First-principles data

Task: estimate the MS-PBEl result for ErV2 in P6/mmm (remark: doubtful).
Answer: DOS near E_F (about ±0.2 eV) 1.132 states/eV per atom

Task: estimate the DFT-r2SCAN result for Ru3CoPt2Ni2 in Pmmm.
Answer: net magnetic moment μ 0.88 μB per atom